Simulation summary

Br substituting for O (site 1 of 2) in NiB2O4 (C2/c) (3.12% Br) was studied in optB86b-vdW (remark: not the ground state), where its cell spin magnetic moment equals 15 μ_B and its largest local magnetic moment (spin contribution) equals 1.590 μ_B. Mo substituting for Zr in SrZrO3 (Pnma) (12.5% Mo) was studied in DD-RSH-CAM (remark: doubtful: differences from other cells or methods may come from unequal k-meshes, smearings or other settings), where its largest local magnetic moment (spin contribution) equals 1.293 μ_B. The (110) face of SnGe3 (#44) (11.9 Å film with H-terminated surfaces) was studied in DFT (r2SCAN), where its E_vac − E_CBM equals 3.80 eV. Within PBE0, sulfur-site bromine (BrS) in zincblende beryllium sulphide (3.7% Br-doped) is found to have a computed highest occupied to lowest unoccupied eigenvalue gap of 0.000 eV. The (001) face of Gd2SCl4 (#15) (6.8 Å thick layer) was studied in DFT (PBEsol), where its largest local magnetic moment (spin contribution) equals 6.916 μ_B. Within r2SCAN+rVV10, germanium-site ruthenium (RuGe) in hexagonal GST147 (#164) (1 of 4 replaced) is found to have a unit-cell parameter a of 4.257 Å, a unit-cell parameter c of 24.04 Å, an average of the 6 shortest interatomic distances from the doping site of 2.718 Å and a relative change in volume per atom of -1.019 %. The (100) face of barite-type TlO4Cl (9.3 Å thick layer) was studied in hybrid DFT (HSE06), where its surface energy γ equals 0.11 J/m2. Sr2PbSnO6 (#14) was studied in r2SCAN+rVV10, where its ΔEf equals -2.28 eV/atom.